DFT results

Compound	Space group	Method	Average volume per atom [Å³ per atom]
YV2Ru3	P4/mmm	DFT-r2SCAN	15